NiAuAs2 in P-3m1, No. 164; r²SCAN; size of the Au NMR quadrupolar coupling C_Q 224 MHz; highest nuclear quadrupole resonance frequency of gold 112 MHz
Sr3AuAl3Ge2 in P-62m, No. 189; r²SCAN; size of the Au NMR quadrupolar coupling C_Q 9.23 MHz; highest nuclear quadrupole resonance frequency of gold 4.62 MHz
MoNi2Ir in Pnma, No. 62; r²SCAN; size of the Ir NMR quadrupolar coupling C_Q 107 MHz; highest nuclear quadrupole resonance frequency of iridium 57.4 MHz
CsHg2TiI8 in P-1, No. 2; r2SCAN+U+rVV10; size of the Hg NMR quadrupolar coupling C_Q 222 MHz; highest nuclear quadrupole resonance frequency of mercury 125 MHz
VAu in C2/m, No. 12; r²SCAN; size of the Au NMR quadrupolar coupling C_Q 33.7 MHz; highest nuclear quadrupole resonance frequency of gold 16.9 MHz
MnRhCuAu in I-4m2, No. 119; r²SCAN; size of the Au NMR quadrupolar coupling C_Q 237 MHz; highest nuclear quadrupole resonance frequency of gold 118 MHz
Lu6IrO12 in R-3, No. 148; r²SCAN; size of the Ir NMR quadrupolar coupling C_Q 164 MHz; highest nuclear quadrupole resonance frequency of iridium 81.9 MHz
BaAu2P in I-4m2, No. 119; r2SCAN+rVV10; size of the Au NMR quadrupolar coupling C_Q 606 MHz; highest nuclear quadrupole resonance frequency of gold 324 MHz; main component V_zz of the EFG tensor at P 0.06 ×10²¹ V/m²; EFG asymmetry parameter η at the P site 0.00
La2RuPt3Ge4 in P-4m2, No. 115; r²SCAN; size of the Ru NMR quadrupolar coupling C_Q 46.7 MHz; highest nuclear quadrupole resonance frequency of ruthenium 14.0 MHz
Sr3Ir4Sn4 in I-43m, No. 217; r²SCAN; size of the Ir NMR quadrupolar coupling C_Q 88.7 MHz; highest nuclear quadrupole resonance frequency of iridium 44.3 MHz
CuAuTeSe3 in P2_1/m, No. 11; r²SCAN; size of the Au NMR quadrupolar coupling C_Q 302 MHz; highest nuclear quadrupole resonance frequency of gold 152 MHz
Sr2Au2Al in Fdd2; r²SCAN; size of the Au NMR quadrupolar coupling C_Q 340 MHz; highest nuclear quadrupole resonance frequency of gold 174 MHz
ScAu2 in I4/mmm, No. 139; r²SCAN; size of the Au NMR quadrupolar coupling C_Q 217 MHz; highest nuclear quadrupole resonance frequency of gold 109 MHz
V2RuIr in P2_1/m, No. 11; r²SCAN; size of the Ir NMR quadrupolar coupling C_Q 131 MHz; highest nuclear quadrupole resonance frequency of iridium 65.6 MHz
BaAuZn2P in I4mm, No. 107; r²SCAN; size of the Au NMR quadrupolar coupling C_Q 131 MHz; highest nuclear quadrupole resonance frequency of gold 65.7 MHz
Sr2IrAuN in P4/mmm, No. 123; r²SCAN; size of the Ir NMR quadrupolar coupling C_Q 1127 MHz; highest nuclear quadrupole resonance frequency of iridium 564 MHz; main component V_zz of the EFG tensor at Au -5.90 ×10²¹ V/m²; EFG asymmetry parameter η at the Au site 0.00; size of the Au NMR quadrupolar coupling C_Q 78.0 MHz; highest nuclear quadrupole resonance frequency of gold 39.0 MHz